Calculated properties

* YSc4GaN6 in P2/m, No. 10, uniaxially strained by +4.5% along [100]: r2SCAN conduction-band effective mass 0.29 m₀